Computed values

* cobalt in P63/mmc, in tension along [10-10], other stresses relaxed: r²SCAN (remark: past the first instability in PBEsol) true tensile stress (at 16.2% tensile strain) 21.5 GPa, true tensile stress (at 16.9% tensile strain) 21.8 GPa, true tensile stress (at 17.5% tensile strain) 22.2 GPa, true tensile stress (at 20% tensile strain) 23.4 GPa, true tensile stress (at 22.5% tensile strain) 23.8 GPa, true tensile stress (at 25% tensile strain) 23.5 GPa
* 3C-gallium phosphide, interstitial P (P_i), net spin 1 μB at charge 0 and 0 μB at charge -1: HSE transition level above valence band (0/-1) 1.26 eV, transition level below conduction band (0/-1) 0.99 eV
* fluorinated monoclinic HfO2(001), with 7.6 bridging F per nm², O atom (bonded to H and C, and to Hf of the surface; donating an H bond to O) of intact adsorbed EtOH, coverage 0.95 per nm²: r²SCAN on r²SCAN+rVV10 geometries (remark: one of several forms of this termination; the surface is metastable, as it has a lower form) Bader charge of O (ground state) -1.25 e, Bader charge of O (with the core hole, counting its charge) -0.80 e, adsorbate's gain of Bader electrons with the core hole (which overstates the charge transfer) 0.17
* BCl3 adsorbate on the W-terminated face of bare WC(0001), coverage 1.14 per nm², intact: r²SCAN+rVV10 (remark: at best metastable, as a reacted form is lower in r2SCAN+rVV10) shortest bond from adsorbate Cl to surface W 2.56 Å, shortest bond from adsorbate B to surface W 2.53 Å, largest change in B-Cl bond length on adsorption 0.139 Å
* non-crystalline In-Zn oxide of metal composition In:Zn = 1:1, O atom (bonded to 2 In and 2 Zn; 3.14 Å from the defect) at an O vacancy (charge 0; the missing O was bonded to 2 In and 2 Zn; nearest metals Zn at 1.7 Å, In at 1.8 Å, In at 2.1 Å, Zn at 2.3 Å and Zn at 3.0 Å): r²SCAN (remark: not checked against measurements; a learned potential made the glass; with the core hole its sign may differ) initial-state O 1s binding-energy shift (relative to its element's mean in the defect-free film) -0.05 eV, initial-state O 1s binding-energy shift (relative to the same atom without the defect) 0.03 eV
* SiH4(ad) → SiH3(ad) + H(ad) on Cp/Mo(110) (Cp precoverage 2.3 × 10¹⁴ cm⁻²), 1.75 nm² cell: rev-vdW-DF2 (remark: this method missed its lab check on clean surfaces' barriers; the clean surface's value is doubtful; the clean surface's cell may differ in width) energy of the transition state less that on the clean surface, both relative to the gas -0.04 eV
* hydroxylated α-cristobalite SiO2(101) (single silanols, 4.9 OH/nm²), band of the O-H stretch of OH bonded to Si (one mode per cell) at the reacting site after the step O-Ru(C5H5)* + H2O → O-Ru(OH)* + CpH (earlier: RuCp2 binds at O-H and loses Cp as CpH), 1.6 nm² cell: r²SCAN+rVV10 (remark: such values missed their lab check in r2SCAN+rVV10; the product may have lower forms) harmonic wavenumber 3803 cm-1, anharmonic wavenumber (Morse estimate) 3617 cm-1, harmonic wavenumber with D in place of H 2769 cm-1
* diamond-cubic germanium in Fd-3m, F interstitial neighboring a substitutional Ga atom (F_i–Ga_Ge), at the measured lattice, charge 0, atom: Ge with 1 F at 1.86 Å and 3 Ge at 2.42 to 2.43 Å, 1.9 Å from the defect: PBEsol ΔSCF on r²SCAN geometries (remark: such values missed their lab check; one k-point can split like atoms by about 0.3 eV) core-level Ge 2p binding-energy shift (relative to the perfect crystal) 0.60 eV
* free-standing (001) slab of monoclinic (P21/c) HfO2 with 6 cation layers, 2×1 cell, bare, doped with 1 Ta for Hf and 1 N for O per 53 Å² cell, dopants in the outermost cation layer: r²SCAN+rVV10 (remark: not checked against measurements) mean change on doping in the bond vectors of cation layer 1 (counted from the face near the dopants) 0.10 Å, mean change on doping in the bond vectors of cation layer 2 (counted from the face near the dopants) 0.06 Å, mean change on doping in the bond vectors of cation layer 3 (counted from the face near the dopants) 0.02 Å, mean change on doping in the bond vectors of cation layer 4 (counted from the face near the dopants) 0.01 Å, mean change on doping in the bond vectors of cation layer 5 (counted from the face near the dopants) 0.00 Å, mean change on doping in the bond vectors of cation layer 6 (counted from the face near the dopants) 0.00 Å
* gas-phase oxidative-addition pathway from Mo(CH2CHCHCH2)2 + CH3CH2I to Mo(CH2CHCHCH2)2(C2H5)I: ωB97X-D3(BJ) (remark: the path may end in a higher isomer of the product) C-I distance (broken bond, in the product) 4.48 Å, C-I Mayer bond order (broken bond, in the product) 0.00, Mo-C distance (new bond in the product) 2.17 Å, Mo-C Mayer bond order (new bond in the product) 0.95, Mo-I distance (new bond in the product) 2.79 Å, Mo-I Mayer bond order (new bond in the product) 0.94
* non-crystalline Ga2O3, Ga atom (with a share of the trapped electrons; neighbours O at 1.88, 1.91 and 1.94 Å; nearest metal Ga at 2.50 Å; 1.63 Å from the defect) at an O vacancy (charge 0; the missing O was bonded to 3 Ga; nearest metals Ga at 1.5 Å, Ga at 1.6 Å, Ga at 2.1 Å, Ga at 3.2 Å and Ga at 3.4 Å): r²SCAN (remark: such values missed their lab check; a learned potential made the glass) quadrupole coupling C_Q of ⁷¹Ga -13.9 MHz, field-gradient asymmetry η 0.68
* reaction Rh(C2H4)2(acac)* → Rh(CH3C(O)CHC(CH2)O)(C2H4)2* + H* on Rh(111) precovered with 15.9 Zn per nm², 1.57 nm² cell, acac: acetylacetonate: rev-vdW-DF2 (remark: this method missed its lab check on clean surfaces' barriers; it binds differently on the clean surface) energy of the transition state less that on the clean surface, both relative to the gas 2.73 eV
* TiN(111)/orthorhombic Hf0.5Zr0.5O2/TiN(111) stack, Zr atom (bonded to 3 N at 2.21 to 2.26 Å and 1 O at 2.35 Å; 0.2 Å from the defect's centre; in the electrode's outer plane that the polarization points towards) at a Ti vacancy (in the electrode's outer plane that the polarization points towards) in a stack: LAK ΔSCF on r²SCAN geometries (remark: atoms' shifts narrowly missed their lab check; one small model of the interface; atoms move off their sites; the stack's own moments are left out; without the defect, a final state screened by an electron from the metal, up to 1 eV under the poorly screened one) core-level Zr 3d binding-energy shift (relative to the same atom without the defect) -1.52 eV
* cubic yttrium oxide, Y vacancy neighboring a substitutional N impurity at the O site (V_Y–N_O), charge 0, spin 1, on the Y site with 6 O at a mean 2.28 Å, about C1 symmetry, nucleus: N with 1 O at 1.26 Å and 2 Y at 2.70 to 2.75 Å, part of the defect and with the most spin: r²SCAN on HSE06 geometries (remark: in a test radical the isotropic part was over 25% off the all-electron value) isotropic ¹⁴N hyperfine coupling a 39.1 MHz, axial ¹⁴N hyperfine coupling b (A∥ = a + 2b) -18.5 MHz
* beta-silicon nitride, substitutional vanadium impurity at the Si site, charge -2, spin 3/2, about Cs symmetry, nucleus: Si with 4 N at 1.66 to 1.75 Å, 3.18 Å from the atom with the most spin, mean of 2 alike: HSE (remark: the isotropic part lacks core polarization) isotropic ²⁹Si hyperfine coupling a -14.8 MHz, axial ²⁹Si hyperfine coupling b (A∥ = a + 2b) -0.70 MHz
* bulk InSb (F-43m) in which 3.12% of the antimony sites are occupied by sulfur (impurity density 4.5×10²⁰ cm⁻³), periodic array of neutral dopants, at the undoped r2SCAN+rVV10 lattice, no spin-orbit coupling: TASK on r²SCAN geometries (remark: the same calculation in HSE06 missed its lab check; the sampled k-points may miss some valleys) rise of the absorption edge (undoped host with as many electrons in jellium) 1.076 eV, optical effective mass (undoped host with as many electrons in jellium) 0.191 m_e, unscreened plasma energy (undoped host with as many electrons in jellium) 1.80 eV
* vacuum-separated Hf0.5Zr0.5O2 (111) slab containing 6 cation planes and constructed from the non-centrosymmetric orthorhombic structure (space group Pca2_1), polar axis c, Hf and Zr in alternate planes, with 1 × (OH⁻ added on the positive face and H⁺ added on the negative face), doped with 2 Y for Hf and 1 O vacancy per 45 Å² cell, dopants in the outermost cation layer at the polarization's positive face: PBEsol on r²SCAN+rVV10 geometries (remark: not checked against measurements; includes a lasting rearrangement of the host) solution energy (taking up bixbyite Y2O3 and giving off monoclinic HfO2) -0.809 eV per Y
* amorphous oxide with a metal composition of In:Ga:Zn = 10:1:1, O atom (bonded to 4 In; 2.69 Å from the defect) at an O vacancy holding one H (charge -1; as H on metal; the missing O was bonded to 3 In and 1 Ga; nearest metals In at 1.8 Å, Ga at 1.9 Å, In at 2.4 Å, In at 2.8 Å and In at 3.4 Å): r²SCAN (remark: such values missed their lab check; a learned potential made the glass; it may ionize in a larger cell; metals trap two of the electrons, and in HSE06 such forms are almost never as stable as charge +1; the sign means little, as η is near 1) quadrupole coupling C_Q of ¹⁷O -2.27 MHz, field-gradient asymmetry η 0.95
* amorphous oxide with a metal composition of In:Ga:Zn = 1:3:6, Zn atom (bonded to 4 O; 3.76 Å from the defect) at an O vacancy holding one H (charge -1; as H on metal; the missing O was bonded to 1 In, 1 Ga and 2 Zn; nearest metals Zn at 1.5 Å, Ga at 1.7 Å, Zn at 2.0 Å, In at 2.6 Å and Ga at 3.5 Å): r²SCAN (remark: such values missed their lab check; a learned potential made the glass; metals trap two of the electrons, and in HSE06 such forms are almost never as stable as charge +1; the sign means little, as η is near 1) quadrupole coupling C_Q of ⁶⁷Zn -13.1 MHz, field-gradient asymmetry η 0.99
* bare Al(111), ordered monolayer of the phosphonic acid C6H7O3P (R-PO(OH)2 → RPO3* + H2, R = phenyl), 4.15 molecules per nm², 2 per cell: BEEF-vdW on rev-vdW-DF2 geometries (remark: not checked against measurements) work function of the uncoated surface 4.27 eV
* α-alumina in R-3c, substitutional Hf impurity at the Al site neighboring a substitutional Ge impurity at the Al site (Hf_Al–Ge_Al), in its lowest form at each charge: DD-r²SCAN (remark: not checked against measurements) lowest principal value of the elastic dipole (positive if it expands the crystal) (charge 0) 28.8 eV, middle principal value of the elastic dipole (positive if it expands the crystal) (charge 0) 36.1 eV, highest principal value of the elastic dipole (positive if it expands the crystal) (charge 0) 36.1 eV
* non-crystalline Ga-Zn oxide of metal composition Ga:Zn = 2:1, O atom (bonded to 2 Ga and 1 Zn; 2.88 Å from the defect) at interstitial H (charge -1; as H on metal; nearest metals Ga at 1.6 Å, Ga at 2.7 Å, Zn at 2.8 Å, Zn at 3.0 Å and Ga at 3.0 Å): HSE06 on r²SCAN geometries (remark: such values missed their lab check; a learned potential made the glass; usually not the lowest form at this charge; includes a lasting rearrangement of the glass) quadrupole coupling C_Q of ¹⁷O -3.56 MHz
* zinc-blende CdTe in F-43m, Ag on Cd's site next to In on Cd's site, charge 0, atom: In with 4 Te at 2.80 to 2.84 Å, part of the defect: r²SCAN ΔSCF (remark: such values missed their lab check, which had only other elements) core-level In 3d binding-energy shift (relative to In on Cd's site at charge +1) -0.32 eV, initial-state part of the In 3d shift (relative to In on Cd's site at charge +1) -0.31 eV, final-state (screening) part of the In 3d shift (relative to In on Cd's site at charge +1) -0.01 eV
* atomic N adsorbed on Ru(0001) precovered with 0.6 cymene per nm², 1.59 nm² cell, cymene: p-cymene: rev-vdW-DF2 (remark: this method missed its lab check on clean surfaces; the clean surface's cell may differ in width) change in adsorption energy from the clean surface (positive if weaker) -0.05 eV
* Zr at the Σ9 (111)/(-1-15)[1-10] asymmetric tilt grain boundary in fcc Cu, one solute atom per 1.00 nm²: r²SCAN (remark: only its sign was checked against measurements) Rice-Wang change in the work of separation per solute atom (negative if embrittling) (solute at its most stable site on either fracture surface) 0.21 eV, change in the work of separation per area (solute at its most stable site on either fracture surface) 0.03 J/m²
* substitutional F at the O site in low-density amorphous InGaZnO4 (ρ = 4.75 g/cm³), mean over sites, Fermi level at the conduction band minimum, against ½F2 and ½O2: HSE (remark: a learned potential made the glass; not checked against measurements; some of its traps are shallow in r2SCAN, and may ionise in a larger cell) formation energy (charge -1) -0.08 eV
* BN in F-43m, vacancy of B next to interstitial H, charge +1, spin 3/2, about C3v symmetry, nucleus: N with 4 B at 1.56 to 1.57 Å, 2.41 Å from the atom with the most spin, mean of 6 alike: HSE (remark: a state with opposed spins is lower; not HSE06's ground state) net p spin on the atom (in its PAW sphere) 0.043 electrons
* CuInP2S6-type monolayer of CuAlP2Se6, relaxed from a polar start, dipole pointing up: r²SCAN (remark: not checked against measurements; another form is lower than the polar one) lattice constant 6.321 Å, thickness between its outer atomic planes 3.39 Å, out-of-plane 2D polarization (positive upward) 4.75 pC/m, electrostatic potential step (vacuum above minus below) 0.537 V
* GaN(10-10) terminated by one NH2 per top Ga and one H per top N, after NH2→F substitution of 6.1 per nm², removal of one surface atom as GaF3(g), 0.99 nm² cell: r²SCAN+rVV10 (remark: not checked against measurements; an upper bound) removal energy (at the easiest site found, with any ligands taken from the surface) 7.24 eV
* third transition state in the aqueous cleavage of the Si-Sb bond of SiF3-SbH2 (a cluster model of antimony-doped silicon) by HF, 3 further explicit waters, etchant at 1 mol/L, associative path; at this point: Si-Sb breaks and 2 H transfers: B3LYP-D4/C-PCM Si-Sb distance (bond to the leaving group) 2.709 Å, magnitude of the imaginary frequency 1135 cm-1
* Ca-doped polar orthorhombic Hf0.5Zr0.5O2 (Pca2₁) with Ca on 6.25% of cation sites and charge-compensating vacancies on 3.12% of O sites, (111) film at 0% biaxial strain, one quasi-random Hf15Zr15Ca2O62 cell, uniform polarization reversal with oxygen crossing the cation planes, through Pbcm: r²SCAN+rVV10 (remark: this method missed its lab check; real films switch at far lower fields) intrinsic coercive field from the path's steepest slope (forward) 18.5 MV/cm, intrinsic coercive field from the path's steepest slope (backward) 17.8 MV/cm
* amorphous In-Zn oxide (In:Zn = 5:1), O atom (bonded to 4 In; 3.44 Å from the defect) at interstitial H (charge +1; as a hydroxyl; nearest metals Zn at 2.5 Å, In at 2.6 Å, In at 2.7 Å, In at 2.9 Å and In at 3.1 Å): r²SCAN (remark: such values missed their lab check; a learned potential made the glass) quadrupole coupling C_Q of ¹⁷O -2.29 MHz, field-gradient asymmetry η 0.52